Simulation summary

formula & case & method & remark & C_Q(¹¹⁵In) [MHz] \\
\hline
amorphous InGaZnO$_{4}$ with a low mass density of 5.24 g cm⁻³ & In atom (bonded to 5 O at 2.06 to 2.24 Å), pristine structure from quench run 7 & HSE06 on r2SCAN geometries & such values missed their lab check, which had only other elements; a learned potential made the glass & 249 \\